Calculated properties

compound  symmetry  system  theory  remark  result
Si(001) with an overlayer of Al₂O₃  -  O atom (bonded to 3 Al at 1.79 to 1.93 Å; 2.5 Å from the defect's centre; 4.6 Å into the amorphous Al2O3 from the interface) at an O vacancy (charge 0; 4.3 Å into the amorphous Al2O3 from the interface) in a stack  HSE06 ΔSCF  atoms' shifts narrowly missed their lab check; one small model of the interface  core-level O 1s binding-energy shift (relative to the mean line inside the amorphous Al2O3 without the defect) -0.43 eV
bixbyite indium sesquioxide  No. 206  defect pair of a substitutional C impurity at the O site and a substitutional Ga impurity at the In site, charge +3, spin 1/2, on the In site with 6 O at a mean 2.19 Å, about C1 symmetry, nucleus: In with 5 O at 2.08 to 2.29 Å, 6.24 Å from the atom with the most spin  r2SCAN on HSE06 geometries  probably depends on the cell's size; the isotropic part lacks core polarization  isotropic ¹¹⁵In hyperfine coupling a 267 MHz; axial ¹¹⁵In hyperfine coupling b (A∥ = a + 2b) 1.46 MHz
reaction MoH2(cyclo[CCHCHCHCH])(Cp)* → MoH2(Cp)* + cyclo[CCHCHCHCH]* on Si-terminated hexagonal MoSi2(10-11)  -  -  rev-vdW-DF2  this method puts whole depositions too far uphill  reaction energy (each species adsorbed separately) -0.76 eV
reaction Ru(acac)2* + H* → Ru(acac)* + Hacac* on Al/Ru-terminated RuAl(110)  -  Hacac: acetylacetone (enol), acac: acetylacetonate  harmonic transition-state theory on optB88-vdW//rev-vdW-DF2  the same calculation in rev-vdW-DF2 missed its lab check on barriers; the saddle is only one stage's, and another may be higher; DFT didn't follow the whole path  log10 of the forward rate constant in s⁻¹ (200 °C, per site at unit coverages) -11.2; log10 of the forward rate constant in s⁻¹ (300 °C, per site at unit coverages) -6.9; log10 of the forward rate constant in s⁻¹ (400 °C, per site at unit coverages) -3.9; log10 of the backward rate constant in s⁻¹ (300 °C, per site at unit coverages) -1.8
Si₀.₅Ge₀.₅(100)-p(2×2) (clean, asymmetric-dimer model)  -  C atom (in CH3; bonded to 3 H, and to Si of the surface) of reacted AlMe2(OiPr) (split into C4H10AlO (on Ge and Si) and CH3 (on Si)), coverage 0.82 per nm²  HSE06 ΔSCF on r2SCAN+rVV10 geometries  its lab check passed, but had no case like this; one random arrangement of the alloy; other products may be lower  core-level C 1s binding energy (from the vacuum level of the adsorbate-free surface, calibrated to one measured line) 288.92 eV
amorphous oxide of Ga and Zn in the atomic ratio 2:1  -  Zn atom (neighbours O at 1.95, 1.97, 2.06 and 2.12 Å; nearest metal Ga at 2.84 Å; 3.94 Å from the defect) at an O vacancy (charge +2; the missing O was bonded to 3 Ga; nearest metals Ga at 2.5 Å, Ga at 3.3 Å, Zn at 3.3 Å, Zn at 3.4 Å and Ga at 3.5 Å)  LAK ΔSCF on r2SCAN geometries  not checked against measurements; a learned potential made the glass; includes a lasting rearrangement of the glass; without the cell's charged background, about 0.2 eV higher per unit of positive charge  core-level Zn 2p binding-energy shift (relative to its element's mean in the defect-free film) 0.63 eV
a shorted capacitor of polar (Pca21) Hf0.5Zr0.5O2 (001) between Ta-ended TaN(111) electrodes  -  8 cation planes thick, ordered alloy, rock-salt TaN strained to fit the film, abrupt single-domain model, polarization counted from cubic fluorite, with 1/2 O removed for each outermost cation at its top interface, at the bottom electrode  PBEsol on r2SCAN+rVV10 geometries  the same calculation in r2SCAN+rVV10 missed its lab check; an electrode reconstructed; includes any change in the interface's bonding  change in the electron barrier on polarization switching (pointing away from the electrode minus toward it) -0.78 eV
bare Au(111) surface  -  band of the skeletal bend at N bonded to two Au and two C (mixed with the antisymmetric Au-N stretch of N bonded to two Au and two C; the lower in wavenumber of 2 such; one mode per cell) at the reacting site after the step SiMe3(NMe2) → SiMe3* + NMe2*, 1.2 nm² cell  r2SCAN+rVV10  the real surface's full reconstruction is left out; the product may have lower forms  share of the named motion in the band 45 %
P-substituted InGaZnO₄ (R3m, 11.1% of the Ga sublattice, 1.4×10²¹ cm⁻³)  -  crystal with Ga and Zn in separate layers, periodic array of neutral dopants, at the undoped r2SCAN lattice, site symmetry m, no spin-orbit coupling  HSE06 on r2SCAN geometries  not checked against measurements; another form is close in energy, and other methods may prefer it  number of free electrons per dopant 2
Si₃N₄/GaN stack with interfaces on the polar GaN faces  -  Si atom (bonded to 1 H at 1.48 Å and 4 N at 1.79 to 2.08 Å; bonded to the added H; 1.3 Å into the amorphous Si3N4 from the interface at the N face (000-1) of GaN) at interstitial H (charge -1; 1.0 Å into the amorphous Si3N4 from the interface at the N face (000-1) of GaN) in a stack  PBEsol ΔSCF on HSE06 geometries  atoms' shifts narrowly missed their lab check; one small model of the interface; the frozen core made Si's shifts 12% too large in test molecules  core-level Si 2p binding-energy shift (relative to the mean line inside the amorphous Si3N4 without the defect) -0.40 eV; initial-state part of the Si 2p shift (relative to the mean line inside the amorphous Si3N4 without the defect) -0.20 eV; final-state (screening) part of the Si 2p shift (relative to the mean line inside the amorphous Si3N4 without the defect) -0.20 eV
SiH₂CH₃ on PtSi(011) (axes b < a < c), Si termination, precovered with 7.6 F per nm²  -  1.58 nm² cell  optB88-vdW//rev-vdW-DF2  the same calculation in rev-vdW-DF2 missed its lab check on clean surfaces; the surface itself rearranges; the layer rearranges into a lower form than its reference; may include a further rebuilding of the surface  formation energy (against CH4(g), SiH4(g) and H2(g)) -0.34 eV; change in adsorption energy from the clean surface (positive if weaker) 0.47 eV
pristine Rh(111)  -  ordered monolayer of the alcohol C10H5F17O (R-OH → RO* + ½ H2, R = 1H,1H,2H,2H-perfluorodecyl), 3.22 molecules per nm², 2 per cell  optB88-vdW on rev-vdW-DF2 geometries  not checked against measurements; noisy by about 0.05 eV  work function of the uncoated surface 5.46 eV
reaction 5 Ti(N(CH3)2)2Cl2(g) + 22 SiHCl3(g) → Ti5Si3(s) + 19 SiCl4(g) + 10 CH3NCH2(g) + 16 H2(g)  -  -  rev-vdW-DF2  this method missed its lab check, putting depositions too far uphill  electronic reaction energy 17.30 eV; reaction free energy with each gas at 1 bar (200 °C) 6.07 eV; reaction free energy with each gas at 1 bar (300 °C) 4.20 eV; reaction free energy with each gas at 1 bar (400 °C) 2.30 eV
baddeleyite-type hafnium dioxide  -  defect pair of a substitutional Ba impurity at the Hf site and a substitutional Sn impurity at the Hf site, charge -1, spin 1/2, about C1 symmetry, nucleus: O with 1 O at 2.04 Å and 3 Hf at 2.11 to 2.23 Å, with the most spin  HSE06  -  isotropic ¹⁷O hyperfine coupling a -77.7 MHz; axial ¹⁷O hyperfine coupling b (A∥ = a + 2b) -89.3 MHz; quadrupole coupling eQVzz/h of ¹⁷O -7.61 MHz; field-gradient asymmetry η 0.19; net spin on the atom (in its Voronoi cell) 0.539 electrons; net s spin on the atom (in its PAW sphere) 0.013 electrons
α-cristobalite SiO2(101) with 4.9 single silanols per nm²  -  reaction O-Hf(C5H5)2Cl* + H2O → O-Hf(C5H5)2(OH)* + HCl (co-reactant's ligand exchange; following O-H* + HfCp2Cl2 → O-Hf(C5H5)2Cl* + HCl; the grafted Hf is bonded to one O of the surface), 1.63 nm² cell  RPBE//r2SCAN+rVV10  r2SCAN+rVV10 missed its lab check on barriers; a higher saddle may lie on the way  activation barrier (largest rise from a minimum to a saddle) 1.26 eV; transition-state energy (relative to the separated reactants) 0.96 eV
gaseous PH2(iPr)  -  name: isopropylphosphine  G0W0@ωB97X-D3(BJ)//ωB97X-D3(BJ)  -  binding energy of occupied level 1 (counted from the highest, with levels of like energy grouped) 9.5 eV; binding energy of occupied level 2 (counted from the highest, with levels of like energy grouped) 11.5 eV; binding energy of occupied level 3 (counted from the highest, with levels of like energy grouped) 12.3 eV; binding energy of occupied level 4 (counted from the highest, with levels of like energy grouped) 12.6 eV; binding energy of occupied level 5 (counted from the highest, with levels of like energy grouped) 13.2 eV; binding energy of occupied level 6 (counted from the highest, with levels of like energy grouped) 13.9 eV
non-crystalline In–Ga–Zn oxide with [In]:[Ga]:[Zn] = 2:1:1  -  O atom (bonded to 2 In and 2 Zn; to 2 In, 1 Ga and 1 Zn without the defect; 2.41 Å from the defect) at interstitial H (charge +1; as a hydroxyl; nearest metals Zn at 2.5 Å, In at 2.6 Å, Zn at 2.7 Å, Ga at 2.9 Å and Zn at 2.9 Å)  LAK on r2SCAN geometries  such values missed their lab check; a learned potential made the glass; includes a lasting rearrangement of the glass  quadrupole coupling C_Q of ¹⁷O -0.54 MHz
α-aluminium oxide  -  defect pair of a substitutional Cl impurity at the O site and a substitutional F impurity at the O site, charge +1, spin 1/2, about C1 symmetry, nucleus: F with 2 Al at 1.77 to 1.81 Å, part of the defect, 2.51 Å from the atom with the most spin  PBEsol on HSE06 geometries  this charge is never the stable one  net spin on the atom (in its Voronoi cell) 0.140 electrons
amorphous Si₃N₄ substrate covered with NH₂ at 4.3 per nm² and NH at 4.3 per nm²  -  etch step (*N)2(*NH)SiF + H2O(g) → (*N)2SiF(OH)···*NH2 (H2O adding across the Si-N back bond (to *NH)), at the Si that starts bonded to F at 1.61, N at 1.70, N at 1.78 and N at 1.82 Å, 1.16 nm² cell  transition-state theory on rev-vdW-DF2//r2SCAN+rVV10  r2SCAN+rVV10 missed its lab check on barriers; its edge-sharing tetrahedra may be unusually reactive; one patch of a glass that a learned potential made; one site of one small amorphous model; the surface is metastable, as it has a lower form  log10 of the rate of crossing the barrier in s⁻¹ (from the gas at 1 Torr, per free site, 25 °C) -24.1; log10 of the rate of crossing the barrier in s⁻¹ (from the gas at 1 Torr, per free site, 250 °C) -13.0; log10 of the rate of crossing the barrier in s⁻¹ (from the gas at 1 Torr, per free site, 600 °C) -7.0; log10 of the rate constant of crossing the barrier in s⁻¹ (from the adsorbed state, 25 °C) -23.1; log10 of the rate constant of crossing the barrier in s⁻¹ (from the adsorbed state, 250 °C) -7.9; log10 of the rate constant of crossing the barrier in s⁻¹ (from the adsorbed state, 600 °C) 0.2
amorphous In-Ga-Zn oxide (In:Ga:Zn = 1:2:1)  -  O atom (bonded to 3 Ga; 2.92 Å from the defect) at an O vacancy (charge +2; the missing O was bonded to 1 In and 3 Ga; nearest metals In at 2.0 Å, Ga at 2.3 Å, Ga at 2.3 Å, Ga at 2.6 Å and Ga at 3.4 Å)  r2SCAN  such values missed their lab check; a learned potential made the glass; includes a lasting rearrangement of the glass  quadrupole coupling C_Q of ¹⁷O 5.86 MHz; field-gradient asymmetry η 0.23
hydroxylated wurtzite ZnO(0001) (5.6 bridging OH/nm²)  -  Cl atom (in Cl2HSi; bonded to Si; Cl-Si 2.04 Å) of reacted SiHCl3 (split into Cl2HSi (on O) and Cl (on Zn)), coverage 0.92 per nm²  r2SCAN ΔSCF on r2SCAN+rVV10 geometries  its lab check passed, but had no case like this; the slab has an unscreened polarization field; the slab's own field lowers the top's lines by roughly 0.2 eV against the substrate's; other products may be lower  core-level Cl 2p3/2 binding energy (from the vacuum level of the adsorbate-free surface, calibrated to one measured line) 203.43 eV
rutile stannic oxide  -  defect pair of a substitutional N impurity at the O site and a substitutional Zn impurity at the Sn site, charge 0, spin 1/2, about C1 symmetry, nucleus: Sn with 6 O at 2.02 to 2.27 Å, 3.12 Å from the atom with the most spin  HSE06  the isotropic part lacks core polarization  principal ¹¹⁹Sn hyperfine value (smallest in size) -178 MHz; principal ¹¹⁹Sn hyperfine value (middle in size) -179 MHz; principal ¹¹⁹Sn hyperfine value (largest in size) -227 MHz
an N vacancy near the interface of pseudomorphic Al0.5Ga0.5N on GaN(0001)  -  3.6 Å into the GaN from interface 2, the N face, (000-1), of GaN against Al0.5Ga0.5N, at a site bonded to 4 Ga  TASK  one site in one model; the same calculation in HSE06 missed its lab check  transition level above valence band of GaN (+1/0) 2.68 eV; transition level above valence band of GaN (0/-1) 2.73 eV
a Ga vacancy near the interface of SiO2 on the polar faces of Al0.25Ga0.75N  -  3.9 Å into the Al0.25Ga0.75N from interface 2, the N face, (000-1), of Al0.25Ga0.75N against SiO2, at a site bonded to 4 N  HISS  one site in one model; not converged with the cell's size; an unsure charge correction; the same calculation in HSE06 missed its lab check  effective correlation energy U (charge -1) 0.20 eV; effective correlation energy U (charge -2) 0.67 eV
non-crystalline In–Ga–Zn oxide with [In]:[Ga]:[Zn] = 10:1:1  -  O atom (bonded to 3 In; 2.61 Å from the defect) at an O vacancy (charge 0; the missing O was bonded to 4 In; nearest metals In at 1.5 Å, In at 1.9 Å, In at 2.4 Å, In at 2.6 Å and In at 3.7 Å)  HSE06 on r2SCAN geometries  such values missed their lab check; a learned potential made the glass; includes a lasting rearrangement of the glass  quadrupole coupling C_Q of ¹⁷O 4.66 MHz
amorphous oxide of In and Ga in the atomic ratio 1:2  -  O atom (bonded to 2 In and 1 Ga; 3.38 Å from the defect) at an O vacancy holding two H (charge +2; as one H on metal and a hydroxyl; the missing O was bonded to 2 In and 1 Ga; nearest metals Ga at 1.9 Å, In at 2.3 Å, In at 2.4 Å, In at 3.4 Å and Ga at 3.5 Å)  HSE06 on r2SCAN geometries  such values missed their lab check; a learned potential made the glass; includes a lasting rearrangement of the glass  quadrupole coupling C_Q of ¹⁷O 6.70 MHz
isolated neutral Lu–Pb atom pair  -  lowest electronic state found, relative to the separate atoms  scalar-relativistic LDA  not checked against measurements  interaction energy (0.45 Å apart) 7692.4 eV; interaction energy (0.5 Å apart) 5390.8 eV; interaction energy (0.6 Å apart) 2751.2 eV; interaction energy (0.7 Å apart) 1519.2 eV; interaction energy (0.8 Å apart) 877.5 eV; interaction energy (0.9 Å apart) 525.4 eV
N vacancy with added 2 H near the interface of pseudomorphic Al0.25Ga0.75N on GaN(0001)  -  1.0 Å into the Al0.25Ga0.75N from interface 1, the Ga face, (0001), of GaN against Al0.25Ga0.75N  HISS  one site in one model; shallow levels aren't counted  stable charge with the Fermi level at the VBM of GaN 3 e; stable charge with the Fermi level at the CBM of GaN -1 e
CHNH₂* → NH₂* + CH* on the Sc/Si-terminated ScSi(010) surface (lattice parameters c < a < b)  -  -  optB88-vdW//rev-vdW-DF2  the same calculation in rev-vdW-DF2 missed its lab check  activation barrier from the adsorbed reactant 0.53 eV
the reaction HCOOH* → HCOO* + H* on Ru(10-15) precovered with 5.9 C2H5 per nm²  -  1.35 nm² cell  rev-vdW-DF2  this method missed its lab check on clean surfaces' barriers; the layer has a lower arrangement that the search missed; the layer rearranges into a higher form than its reference, and a lower one may exist; the search may have missed a lower arrangement of the layer; any barrier to entering the layer is left out  energy of the transition state relative to the gas-phase reactant -0.25 eV
clean InP(110)  -  surface In atom (bonded to 3 P, and to Cl of the adsorbate; 0.3 Å below the adsorbate-free surface's top heavy atom) beside reacted Si2Cl6 (split into Cl5Si2 (on P) and Cl (on In)), coverage 0.68 per nm²  PBEsol ΔSCF on r2SCAN+rVV10 geometries  its lab check passed, but had no case like this; its calibration, in a metal, may not carry over; other products may be lower  core-level In 3d5/2 binding energy (from the vacuum level of the adsorbate-free surface, calibrated to one measured line) 449.18 eV
amorphous In-Ga-Zn oxide (In:Ga:Zn = 5:1:6)  -  In atom (bonded to 5 O; 2.68 Å from the defect) at interstitial H (charge -1; as a hydroxyl; nearest metals In at 2.7 Å, Zn at 2.7 Å, Ga at 2.8 Å, Zn at 2.8 Å and Zn at 3.3 Å)  r2SCAN  such values missed their lab check, which had only other elements; a learned potential made the glass; it may ionize in a larger cell; metals trap two of the electrons, and in HSE06 such forms are almost never as stable as charge +1  quadrupole coupling C_Q of ¹¹⁵In 108 MHz; field-gradient asymmetry η 0.75